DFT results

We ran B3LYP on tetragonal Rb2HfClBr5 (space group I4mm, No. 107) and found that its calculated smallest direct gap is 4.737 eV.
When monoclinic Mo3ZrS7Te (space group Pm, No. 6) (using the Mo3VS7Te cell parameters) is calculated with rev-vdW-DF2, the density of states within about 0.4 eV of the Fermi level is 0.409 states/eV per atom.
We ran PET-MAD-S 1.6 (machine-learned potential) on rhombohedral GeSb3 (space group R-3m, No. 166) and found that its lowest optical phonon at the zone centre (negative if imaginary) is 44.17 cm⁻¹.
We ran HSE on hexagonal Ta4Mo3 (space group P6/mmm, No. 191) and found that its volume is 17 Å³/atom.
We ran PBEsol+DMFT on hexagonal MnNi5 (space group P-62m, No. 189) (biaxially strained by -2.25% in the (0001) plane) and found that its largest lasting moment of a d shell in the paramagnet is 3.233 μB and its largest instantaneous moment of a d shell is 3.464 μB.
We ran rev-vdW-DF2 on NbMoSe4 (space group P-3m1) (-2% uniaxial strain along [11-20]) and found that its calculated band gap is 0.0 eV.
We ran HSEsol on LaYTa2O8 (space group P2) and found that its onset of strong absorption (10 per μm) is 5.985 eV, its reflectance at 589 nm is 12.21 %, its refractive index at 589 nm is 2.074, its extinction coefficient at 589 nm is 0.000, its refractive index at 193 nm is 2.966 and its extinction coefficient at 193 nm is 0.513.
When monoclinic GaAl2P3 (space group Cc, No. 9) (uniaxial strain ε = -1% along [100]) is calculated with EV93, the mean electron mass is 0.39 m_e.
We ran r²SCAN on ilmenite CdSnO3 and found that its calculated smallest direct gap is 1.900 eV. Measurements on it find a band gap of 3.07 eV (ilmenite).
When SrCa2Ga4O9 (space group R32) (on the lattice of SrCa2In4O9) is calculated with GW (G0W0@PBE), the calculated smallest direct gap is 2.321 eV.
We ran DFT-LDA on Mo2STe3 (space group P3m1) (+1% biaxial strain in the (0001) plane) and found that its volume is 23 Å³/atom.
We ran HSEsol on monoclinic C7Br5N (space group Pc, No. 7) and found that its calculated band gap is 3.8 eV.
We ran GGA-PBEsol on monoclinic Sc4SiS4 (space group Cc, No. 9) and found that its calculated band gap is 0.0 eV.
We ran WC on cubic CaHF (space group P-43m, No. 215) and found that its onset of strong absorption (10 per μm) is 3.672 eV, its reflectance at 589 nm is 8.599 %, its refractive index at 589 nm is 1.830, its extinction coefficient at 589 nm is 0.000, its refractive index at 193 nm is 1.644 and its extinction coefficient at 193 nm is 1.030.
We ran r²SCAN on La4AgS7 (space group C2/m) and found that its mean distance from the S site to its first shell of neighbours is 2.797 Å.
We ran HSE06+D3 on C6H6In2F2O4 (space group P-1) and found that its calculated band gap is 4.5 eV.
When monoclinic MgZn7O8 (space group Cm, No. 8) (biaxially strained by -0.8% in the (100) plane) is calculated with r²SCAN, the lattice constant a is 10.43 Å, the lattice constant b is 6.437 Å, the lattice constant c is 7.734 Å, the density is 5.366 g/cm³, the mean distance to the nearest neighbour is 1.966 Å and the shortest distance from O to its first shell of neighbours is 1.954 Å.
When PbSiCl6 (space group Fm-3m) is calculated with PET-MAD-S 1.6 (machine-learned potential), the volume is 33 Å³/atom.
We ran PBEsol+DMFT on tetragonal CoAuSn (space group I4/mmm, No. 139) (at a pressure of 12 GPa) and found that its largest lasting moment of a d shell in the paramagnet is 0.353 μB, its largest instantaneous moment of a d shell is 1.424 μB and its mass enhancement of the quasiparticles is 1.542.
When VCrCo6 (space group P-6m2) is calculated with rVV10, the calculated band gap is 0.0 eV.
When rhombohedral ZnHfO3 (space group R-3, No. 148) (using the ZnTiO3 cell parameters) is calculated with PET-OMat-S (machine-learned potential), the elastic constant C44 is 50.84 GPa, the Poisson's ratio (Hill average) is 0.397, the longitudinal speed of sound in a polycrystal is 5.886 km/s, the transverse speed of sound in a polycrystal is 2.434 km/s and the elastic Debye temperature is 372.1 K.
When Pb3SnS4 (space group P4/mmm) (Pm-3m order) is calculated with GGA-PBEsol (remark: doubtful: the cells may differ in a second way, such as a distortion that only some of them made, so their differences needn't come from the stated change), the energy relative to the Pmn21 order is 2.154 meV/atom.
We ran MACE-MPA-0 (machine-learned potential) on rhombohedral In7NAs3P3 (space group R3m, No. 160) and found that its lowest optical phonon at the zone centre (negative if imaginary) is 25.45 cm⁻¹.
When rhombohedral Sr2AuO2I (space group R-3m, No. 166) is calculated with GGA-PBEsol, the mean electron mass is 0.59 m_e.
We ran r²SCAN on rhombohedral HgAlBSnO6 (space group R3, No. 146) (remark: doubtful: it includes the strain energy of another functional's geometry) and found that its energy of formation is -1.9 eV/atom.
We ran r²SCAN+rVV10 on tetragonal IrPt4Ni3 (space group I4/mmm, No. 139) and found that its density of states within about 0.2 eV of the Fermi level is 1.076 states/eV per atom, its spin polarisation near the Fermi level is -46.53 % and its largest spin moment on one atom is 0.916 μB.
We ran evGW0@PBEsol on monoclinic Sn3Si2GeN8 (space group Cm, No. 8) (at a pressure of 2.5 GPa) and found that its calculated band gap is 2.2 eV.
We ran r²SCAN on orthorhombic BaCaHf2O6 (space group Pmm2, No. 25) and found that its volume is 14 Å³/atom.
We ran HSE03 on tetragonal RuFeCoGa (space group P-42m, No. 111) (remark: doubtful: it includes the strain energy of another functional's geometry) and found that its energy relative to the F-43m order is -20.50 meV/atom.
When tetragonal K3MnCl5 (space group I4/mcm, No. 140) is calculated with PET-OMat-S (machine-learned potential) (remark: without LO-TO splitting), the top optical phonon is 306 cm-1.
When monoclinic Mg6Te5Se (space group C2/m, No. 12) (uniaxial strain ε = -2.4% along [010]) is calculated with GGA-PBEsol, the volume is 24 Å³/atom.
We ran r²SCAN on monoclinic Sc6InGaAl4N12 (space group Cm, No. 8) and found that its hole mass (harmonic mean over directions) is 0.980 m_e.